* GaInZnO4 [R3m, #160], indium monovacancy (V_In), ordered model, q = -3: HSE06 (partly with r2SCAN force constants) + T-matrix (remark: not checked against measurements; the defect's scattering is probably a little low; a charged defect's resonance can depend on the cell's size; the real, disordered material conducts heat much less well; a lower structure may have been missed; this charge state may not be the stable one) lowest resonant phonon-scattering frequency (sharp or broad, from the scattering phase shifts) 3.1 THz
* 4H-SiC [P63mc, #186], Pt substitutional on C, 4H phase, carbon k position, net charge +2 on the defect: HSE06 (partly with r2SCAN force constants) + T-matrix (remark: not checked against measurements; the defect's scattering is probably a little low; a charged defect's resonance can depend on the cell's size; from a small supercell, whose images affect the defect strongly) lowest resonant phonon-scattering frequency (sharp or broad, from the scattering phase shifts) 2.5 THz
* C [Fd-3m], La on C's site, charge +1: r2SCAN + T-matrix (remark: not checked against measurements) lowest resonant phonon-scattering frequency (sharp or broad, from the scattering phase shifts) 5.3 THz